First-principles data

We ran r2SCAN+rVV10 on MoO2Cl2 adsorbed on a full inhibitor layer of butanethiol (bound by BuSH → C4H9S* + ½ H2; 5.9 per nm²), less one molecule per cell, on bare Mo(110) (1.54 nm² cell) (remark: it binds more strongly between the inhibitors; the adsorbed precursor is ionized, so this holds only at about one per cell) and found that its shortest molybdenum–hydrogen distance, from the molecule to an inhibitor is 3.21 angstrom, its precursor Mo height above the top non-hydrogen atom of the undisturbed layer is 1.0 angstrom and its net Bader charge on the adsorbed molecule is -0.60 e.